Q: What does GGA-PBEsol give for ScZrV2Sb2 in I4mm?
A: The formation energy is -0.54 eV per atom.

Q: What does r2SCAN+SOC give for AgInSn in R-3m (remark: doubtful: it includes the strain energy of another functional's geometry)?
A: The formation energy is 0.09 eV per atom.

Q: What does r²SCAN give for BaMg2AsBi in P3m1?
A: The formation energy is -0.94 eV per atom.

Q: What does AM05 give for BaSn2S3 in I4/mmm?
A: The formation energy is -1.01 eV per atom.

Task: estimate the HSE result for ilmenite-type MnNiO3 in R-3.
Answer: formation energy -1.63 eV per atom

Task: estimate the BLYP result for Mg4HfSnO8 in F-43m.
Answer: formation energy -2.76 eV per atom

Q: What does GGA-PBEsol give for GaAl2BAs4 in P3m1?
A: The formation energy is -0.14 eV per atom.

Task: estimate the PET-MAD-S 1.6 (machine-learned potential) result for Cd4SSe2Te in P-4m2.
Answer: formation energy -0.72 eV per atom

Task: estimate the optB88-vdW result for Hf2AlC in R3m (remark: doubtful: it includes the strain energy of another functional's geometry).
Answer: formation energy -0.76 eV per atom

Task: estimate the HSE result for Pd5Ge in C2/m.
Answer: formation energy -0.42 eV per atom

Task: estimate the MS1 result for VRu3B in Pm-3m.
Answer: formation energy -0.04 eV per atom

Q: What does r²SCAN give for Ta3Ga2B2 in Immm?
A: The formation energy is -0.26 eV per atom.

Q: What does SevenNet-l3i5 (machine-learned potential) give for Cs2P2SO5 in Imm2?
A: The formation energy is -1.92 eV per atom.

Task: estimate the r2SCAN+D3(BJ)-ATM result for ScIr2AgB2 in Cmmm.
Answer: formation energy -0.29 eV per atom

Q: What does vdW-DF-cx give for W2SiGe in Pmmm (remark: doubtful: it includes the strain energy of another functional's geometry)?
A: The formation energy is 0.32 eV per atom.

Q: What does r²SCAN give for HgHfN2 in R-3m?
A: The formation energy is -0.86 eV per atom.

Task: estimate the HSE result for Ti4TaWAl6 in C2/m.
Answer: formation energy -0.35 eV per atom

Task: estimate the MACE-MPA-0 (machine-learned potential) result for CaLaAuZn in F-43m.
Answer: formation energy -0.56 eV per atom

Q: What does GGA-PBEsol give for MnPtO4 in I4_1md (remark: not the ground state)?
A: The formation energy is -1.14 eV per atom.

Q: What does LDA give for Pd2Ni2GeSi in P4mm (remark: doubtful: it includes the strain energy of another functional's geometry)?
A: The formation energy is -0.60 eV per atom.

Task: estimate the vdW-DF3-opt1 result for YFBr2 in P6_3/mmc.
Answer: formation energy -2.94 eV per atom

Task: estimate the r²SCAN result for Ga5In3P8 in P3m1 (remark: doubtful: two programs disagree under PBEsol).
Answer: formation energy -0.42 eV per atom

Task: estimate the PET-MAD-S 1.6 (machine-learned potential) result for Sc2AlGaN4 in C2/m.
Answer: formation energy -1.49 eV per atom

Task: estimate the HSE result for Rh3CuAl4 in P4/mmm.
Answer: formation energy -1.08 eV per atom